Calculated properties

According to r2SCAN meta-GGA, MgCoSb in P4/nmm, #129 has a mean Bader basin volume (Mg) of 6.3 Å³, a mean Bader basin volume (Co) of 15.6 Å³ and a mean Bader basin volume (Sb) of 32.6 Å³. At the HSE06 hybrid DFT level, Cr8N in P4_2/mnm, #136 shows a calculated band gap of 0.0 eV. At the r2SCAN+rVV10 level, TaICl3 in Immm, #71 shows a field gradient Vzz (Ta) of -15.4 ×10²¹ V/m², a field gradient's asymmetry (Ta) of 0.41, a quadrupole coupling size (Ta) of 1177 MHz, a highest NQR line (Ta) of 248 MHz, a field gradient Vzz (I) of -42.7 ×10²¹ V/m² and a field gradient's asymmetry (I) of 0.33. At the r2SCAN meta-GGA level, Sc3Au4Zn2In2 in P-3m1, #164 shows a field gradient Vzz (Zn) of 6.33 ×10²¹ V/m², a field gradient's asymmetry (Zn) of 0.00, a quadrupole coupling size (Zn) of 18.7 MHz, a highest NQR line (Zn) of 5.60 MHz, a field gradient Vzz (In) of 1.17 ×10²¹ V/m² and a field gradient's asymmetry (In) of 0.00. According to r2SCAN meta-GGA, Sr8IrIn2 in C2/m, #12 (remark: metallic, and in good metals electrons carry most of the heat) has a bulk over shear modulus of 1.89, a longitudinal sound speed of 2.89 km/s, a transverse sound speed of 1.61 km/s, a mean sound speed of 1.79 km/s, a Debye temperature of 159 K and a minimum lattice thermal conductivity of 0.30 W/(m K). At the r2SCAN with spin–orbit coupling level, Fe3Si in Pm-3m, #221 shows a spin magnetisation of 1.90 T. Measurements on Fe3Si (Fm-3m) find a saturation magnetisation of 1.24 T. At the r2SCAN meta-GGA level, Ni3Te4Se2 in C2/m, #12 shows a formation energy of -0.2 eV/atom. At the r2SCAN meta-GGA level, Rh6ZnP4 in P-6m2, #187 shows a shear modulus of 66.8 GPa, a Young's modulus of 182 GPa, a Poisson ratio of 0.36, a density of 8.97 g/cm³, a hydrostatic bulk modulus of 220 GPa and a universal anisotropy index of 0.17.